Simulation summary

tetragonal AlAsO4 in No. 82 (at 300 K) was studied in r2SCAN meta-GGA, where its phonon frequency below which 50% of the heat is carried equals 72 cm⁻¹ and its phonon frequency below which 90% of the heat is carried equals 155 cm⁻¹.
beta-SeO2 in Pmc21 (at 300 K) was studied in r2SCAN+rVV10, where its phonon frequency below which 50% of the heat is carried equals 84 cm⁻¹.
Within r2SCAN meta-GGA, orthorhombic Rb2MoO3(SeO3) in No. 62 (at 300 K) is found to have a phonon frequency below which 50% of the heat is carried of 60 cm⁻¹.
scheelite-type NaReO4 (at 300 K) was studied in r2SCAN meta-GGA, where its phonon frequency below which 90% of the heat is carried equals 897 cm⁻¹.
Within r2SCAN+U, triclinic Y2Co(SO4)2(TeO3)2 in No. 2 (at 300 K) is found to have a phonon frequency below which 90% of the heat is carried of 184 cm⁻¹.
Within r2SCAN meta-GGA, cubic CsMn(CN)3 in No. 225 (at 300 K) is found to have a phonon frequency below which 90% of the heat is carried of 318 cm⁻¹.
trigonal Rb3V5O14 in No. 157 (at 300 K) was studied in r2SCAN meta-GGA, where its phonon frequency below which 50% of the heat is carried equals 72 cm⁻¹.
triclinic GdWO4Br in No. 2 (at 300 K) was studied in r2SCAN meta-GGA, where its phonon frequency below which 50% of the heat is carried equals 37 cm⁻¹.
Within r2SCAN meta-GGA, tetragonal KReO4 in No. 88 (at 300 K) is found to have a phonon frequency below which 90% of the heat is carried of 344 cm⁻¹.
triclinic AuSiF6 in No. 2 (at 300 K) was studied in r2SCAN+rVV10, where its phonon frequency below which 90% of the heat is carried equals 314 cm⁻¹.
Within r2SCAN meta-GGA, cubic Zn4B6O13 in No. 217 (at 300 K) is found to have a phonon frequency below which 50% of the heat is carried of 71 cm⁻¹ and a phonon frequency below which 90% of the heat is carried of 148 cm⁻¹.
Within r2SCAN meta-GGA, monoclinic CsErP2O7 in No. 14 (at 300 K) is found to have a phonon frequency below which 90% of the heat is carried of 253 cm⁻¹.